Simulation summary

Q: What does DFT (PBEsol) give for Rb4HICl2 (No. 65) (remark: doubtful: the cell and its end members may not have kept one structure)?
A: The mixing energy relative to Rb4HCl3 and Rb4HI3 in the Cmmm structure is 2.833 meV atom⁻¹.